Within MS-PBEl, Ca4BiSeSI (I-4m2) (remark: doubtful: the cell and its end members may not have kept one structure) is found to have an energy of mixing ΔE_mix (reference states: Ca4BiSe2I and Ca4BiS2I, both in space group I4/mmm) of -2.276 meV atom⁻¹.